DFT results

cubic gallium antimonide (GaSb) (F-43m, No. 216), (111) coherent twin boundary, rotational twin, periodic images 36 Å apart by HSE06 on r²SCAN geometries (remark: not checked against measurements; a shift away from the gap comes only from the repetition) → computed bandgap narrowing -0.006 eV, valence-band offset relative to the perfect crystal (positive when the edge is higher) 0.004 eV, CBM shift relative to the perfect crystal 0.010 eV